Calculated properties

When C2Pb3Sn (P-3m1) is calculated with PET-OMat-S (machine-learned potential) (remark: doubtful: it relaxed to a cell whose proportions differ from the given one's by over 8%), the volume is 25.3 Å³ per atom.